Task: estimate the MS2 result for In_{Ga}× (site 2 of 3) in InGa5P6 [P2] (24 atoms per supercell, pure elements as reference) (remark: doubtful: it includes the strain energy of another functional's geometry).
Answer: defect formation energy 0.54 eV

Task: estimate the PET-MAD-S 1.6 (machine-learned potential) result for Sc4SnC2Se [P-6m2].
Answer: formation energy -1.10 eV/atom

Task: estimate the GGA-PBEsol result for In3AsSb2 [P1].
Answer: average DOS within approximately ±0.4 eV of the Fermi level 0.380 states/eV per atom

Task: estimate the LDA result for Pt5S2Se3Te5 [P3m1].
Answer: average DOS within approximately ±0.4 eV of the Fermi level 0.333 states/eV per atom

Task: estimate the rVV10 result for an isolated sheet of Sr2CaI6 [C2/m] (1-layer slab).
Answer: E_vac − E_CBM 2.96 eV

Task: estimate the r²SCAN result for the (010) surface of WTi3O8 [Immm] (9.8 Å film).
Answer: average DOS within approximately ±0.2 eV of the Fermi level 0.219 states/eV per atom, spin polarization near EF 73.91 % and largest single-site spin moment (m_max) 0.579 Bohr magnetons

Task: estimate the GGA-PBEsol result for Ba_{Cs} (site 2 of 2) in Cs3H2F [Immm] (1/27 substitution).
Answer: theoretical largest energy gap near the Fermi level 2.528 eV and theoretical gap between the highest occupied and lowest unoccupied levels 0.000 eV

Task: estimate the optB88-vdW result for V_{Pt}× in PtCuAl2 [Fm-3m] (cell size N_atoms = 32).
Answer: average DOS within approximately ±0.4 eV of the Fermi level 0.241 states/eV per atom

Q: What does PET-MAD-S 1.6 (machine-learned potential) give for a (10-10)-oriented surface of Sc2ZrAl6 [P6/mmm] (t_film = 19.9 Å)?
A: The surface formation energy is 1.32 J/m^2.

Q: What does N12 give for Cd_{Mn} in MnFe2Al [I4/mmm] (1/8 substitution) (remark: doubtful: it includes the strain energy of another functional's geometry)?
A: The substitutional energy is 2.61 eV.

Q: What does GGA-PBEsol give for a (110)-oriented surface of CaAuAgIn [F-43m] (t_film = 9.8 Å)?
A: The workfunction is 3.29 eV.

Q: What does optB88-vdW give for Sc3As2Se [Immm] (remark: doubtful: it includes the strain energy of another functional's geometry)?
A: The formation energy is -1.63 eV/atom.

Q: What does PET-OMat-S (machine-learned potential) give for BaCa2Sn [Cmcm]?
A: The atomic volume is 40.3 Å³ per atom.

Task: estimate the HSE result for ZnCrPO5 [P-1].
Answer: unit-cell edge length a 5.370 Å, cell parameter along the b axis 5.371 Å and c-axis length 7.126 Å

Q: What does r²SCAN give for Ag_{Pd} (13-fold site) in Pd3B [Pnma] (1/24 substitution)?
A: The substitutional energy is 0.72 eV.

Task: estimate the WC result for NiSnO3 [R-3].
Answer: net magnetic moment μ 0.40 μ_B/atom

Q: What does HSE give for a (11-20)-oriented surface of IrCo2NiGa4 [R-3m] (t_film = 6.2 Å)?
A: The net magnetic moment μ is 0.43 μ_B/atom.

Q: What does GGA-PBEsol give for a (010)-oriented surface of Ge3Se2Te [P2_1/m] (t_film = 4.0 Å)?
A: The E_vac − E_CBM is 3.82 eV.

Q: What does HSE06+D3(BJ) give for At_{Cd}× (site 1 of 2) in CdAt2 [R-3m] (cell size N_atoms = 24)?
A: The theoretical largest energy gap near the Fermi level is 0.327 eV and the theoretical gap between the highest occupied and lowest unoccupied levels is 0.000 eV.

Q: What does LDA give for an isolated sheet of La2SeSTe4 [Amm2] (1-layer slab) (remark: doubtful: the differences between the cells may be largely numerical noise or rounding)?
A: The workfunction is 5.12 eV.

Q: What does LDA give for a (010)-oriented surface of magnesium telluride [Pmmn] (t_film = 14.0 Å)?
A: The E_vac − E_VBM is 5.89 eV.

Q: What does GGA-PBEsol give for BaCo2B2 [I4/mmm]?
A: The frequency of the lowest Γ-point optical mode (negative values denote imaginary frequencies) is 97.37 1/cm.

Task: estimate the MACE-MPA-0 (machine-learned potential) result for BaHfSe3 [Cmcm].
Answer: atomic volume 30.1 Å³ per atom

Q: What does r²SCAN give for Ca_{Y} in YInAlN3 [P2_1] (1/6 substitution)?
A: The total spin moment per cell is 1 Bohr magnetons and the largest single-site spin moment (m_max) is 0.382 Bohr magnetons.